Computed values

Within ωB97M-V/C-PCM//B3LYP-D4, the reaction between H₂O and Ga(OH)₂(OGaF(OH)(H₂O))(H₂O) in water yielding GaF(OH)₂(H₂O) and Ga(OH)₃(H₂O) (solutes in molecular (undissociated) form, 1 M in pure water, implicit solvation only) (remark: checked against only a few measurements) is found to have a Gibbs energy of reaction at 25 °C of 42.1 kJ/mol. the step [Si(OH)₃(SiH₂BH₃)]⁻ + H₂O₂ → [Si(OH)₃(OSiH₂BH₃)]⁻ + H₂O in aqueous medium (solutes in molecular (undissociated) form, 1 M in pure water, implicit solvation only) was studied in ωB97M-V/C-PCM//B3LYP-D4 (remark: checked against only a few measurements), where its Gibbs energy of reaction at 25 °C equals -550.5 kJ/mol. the aqueous reaction H2O2 + GeH(OH)(SiH3)2 → H2O + GeH(OH)(SiH3)(OSiH3) (undissociated molecules at 1 mol/L in pure water, no explicit solvent) was studied in DLPNO-CCSD(T)/CBS//B3LYP-D4 plus ωB97M-V/SMD solvation (remark: checked against only a few measurements), where its Gibbs energy of reaction at 25 °C equals -454.3 kJ/mol. Within ωB97M-V/C-PCM//B3LYP-D4, the aqueous reaction HF + Ga(OH)2(NHGa(OH)2(H2O))(H2O) → Ga(OH)2(NH2)(H2O) + GaF(OH)2(H2O) (undissociated molecules at 1 mol/L in pure water, no explicit solvent) (remark: checked against only a few measurements) is found to have a Gibbs energy of reaction at 25 °C of -43.9 kJ/mol.